[PET-OMAD-S (machine-learned potential)] VTi3Si8 in Pmm2, No. 25: B0 = 139 GPa
[PBE+D3] perovskite MgGeO3 in Pnma, No. 62, +3% [001] uniaxial strain, lateral dimensions fixed: average electron effective mass = 0.33 m0
[PBE] YCd4SbO4 in P4/mmm: lattice parameter a = 4.746 Å, unit-cell parameter c = 8.196 Å, crystal density = 6.515 g/cm3, mean NN distance = 2.341 Å, shortest center-to-vertex distance in the Sb coordination polyhedron = 2.982 Å, distance from antimony to the furthest atom in its first coordination sphere = 2.982 Å
[r2SCAN] ScCrH2 in Pmmm, on the lattice of ScVH2: magnetic moment = 0.59 μ_B/atom